Simulation summary

r2SCANh+SOC gives CaSn2S3 [P-3m1] (at 3 GPa) a calculated energy band gap of 0.9 eV.

DFT (LDA) gives ZnMn5 [Cmmm] a total magnetic moment per atom of 0.5 Bohr magnetons per atom.

DFT-PBEsol gives ordered Ti4Mo0.5W0.5Ni3 [I4/mmm] a mean density of states in a window of roughly ±0.4 eV centred on E_F of 1.184 states/eV per atom.

DFT-r2SCAN gives Co4FeCr3 [I4/mmm] (+3% biaxial strain in the (001) plane) (remark: doubtful) a mean density of states in a window of roughly ±0.4 eV centred on E_F of 0.951 states/eV per atom and a maximum site-projected spin moment of 2.816 μB.

r2SCAN+rVV10 predicts that PdPt2Si2 [P4/mbm] (remark: doubtful: it includes the strain energy of another functional's geometry) has a formation enthalpy of -0.5 eV atom⁻¹.

SCAN+rVV10 predicts that FeRu2V3 [P4/mmm] (at 12 GPa) has a mean density of states in a window of roughly ±0.2 eV centred on E_F of 0.966 states/eV per atom, a spin polarization P close to the Fermi level of 22.38 % and a maximum site-projected spin moment of 1.486 μB.

DFT-r2SCAN gives NiMgPI [Pmm2] a V/N of 24 Å^3/atom.

DFT (LDA) predicts that BiLiBa [P63/mmc] (+1.8% shear strain between [0001] and [1-100]) has a hole effective mass (harmonic mean over directions) of 0.124 m0.